Calculated properties

r2SCAN meta-GGA gives an In atom (with a share of the trapped electrons; neighbours O at 2.11, 2.18, 2.49 and 2.52 Å; nearest metal Ga at 2.72 Å; 3.25 Å from the defect) at interstitial H (charge -1; as a hydroxyl; nearest metals Ga at 2.6 Å, Zn at 2.6 Å, Zn at 2.7 Å, In at 3.0 Å and Ga at 3.2 Å) in InGaZnO4 with an amorphous structure (remark: not checked against measurements; a learned potential made the glass; it may ionize in a larger cell; metals trap two of the electrons, and in HSE06 such forms are almost never as stable as charge +1; includes a lasting rearrangement of the glass; without the cell's charged background, about 0.2 eV higher per unit of positive charge; with the core hole its sign may differ) an In 1s BE shift (initial state only) vs. mean In BE of the defect-free film of -0.06 eV and an In 1s BE shift (initial state only, same atom, defective minus pristine) of -0.34 eV.